First-principles data

Crystal	Space group	System	Theory	Remark	Result
SrCuGe	P6̄m2	(112̄0)-oriented surface, 12.5-Å-thick slab	r²SCAN	doubtful	N(E) within ~0.2 eV of EF 0.494 states/eV per atom
Ni₈Sn₂Sb	Immm	(001)-oriented surface, 5.5-Å-thick slab	LDA	-	N(E) within ~0.2 eV of EF 0.852 states/eV per atom
Fe₂Rh₆B	Fm3̄m	(111)-oriented surface, 4.5-Å-thick slab	HSE06	-	N(E) within ~0.2 eV of EF 0.414 states/eV per atom; spin polarization near the Fermi level -19.86 %; largest on-site spin moment 3.747 Bohr magnetons
YCu₃Ga₂	P6₃/mmc	(101̄0)-oriented surface, 10.6-Å-thick slab	HSE06	-	N(E) within ~0.2 eV of EF 0.323 states/eV per atom
Zr₅RuFe₄	P4/mmm	-	HSE06	-	N(E) within ~0.2 eV of EF 0.524 states/eV per atom; spin polarization near the Fermi level -23.37 %; largest on-site spin moment 2.433 Bohr magnetons
TiRh	-	thin film exposing the (001) face, ~8 Å thick	LDA	-	N(E) within ~0.2 eV of EF 0.863 states/eV per atom
PtSbTe	P2₁3	(001)-oriented surface, 6.5-Å-thick slab	r²SCAN	doubtful: the cells may differ in a second way, such as a distortion that only some of them made, so their differences needn't come from the stated change	N(E) within ~0.2 eV of EF 0.820 states/eV per atom
ScNb2B4	Immm	(010) surface, 6.7 Å film	HSE06	-	N(E) within ~0.2 eV of EF 0.460 states/eV per atom
HfCrP	P6̄2m	(101̄0)-oriented surface, 5.7-Å-thick slab	PBEsol	-	N(E) within ~0.2 eV of EF 0.830 states/eV per atom; spin polarization near the Fermi level -10.23 %; largest on-site spin moment 1.730 Bohr magnetons
Ti2TaCu6	P6/mmm	-	HSE06	-	N(E) within ~0.2 eV of EF 0.393 states/eV per atom
NiAu₅In₄	C2/m	(110)-oriented surface, 11.8-Å-thick slab	HISS	-	N(E) within ~0.2 eV of EF 0.331 states/eV per atom
Mg₅Rh₆Sn	Cmmm	(010)-oriented surface, 19.7-Å-thick slab	r²SCAN	doubtful	N(E) within ~0.2 eV of EF 0.458 states/eV per atom